First-principles data

* triplite lithium copper fluorosulfate: r2SCAN and HSE06 static dielectric constant 9.0
* CuNi9O10 in P-1: r2SCAN+U and HSE06 static dielectric constant 12.3
* TaNbO5 in Cc: r2SCAN static dielectric constant 36.3
* CuInO5P in Pnma: r2SCAN and HSE06 static dielectric constant 8.4
* Sn2ZnBeAs4 in I-42m: r2SCAN static dielectric constant 14.6
* stannite-type GaZn2CuS4: r2SCAN static dielectric constant 9.0
* La2MgSiO6 in R-3: r2SCAN static dielectric constant 24.7
* B2 cesium bromide: r2SCAN and r2SCAN+rVV10 static dielectric constant 6.4 [lab value: static permittivity 6.51 (298 K, at 2 MHz)]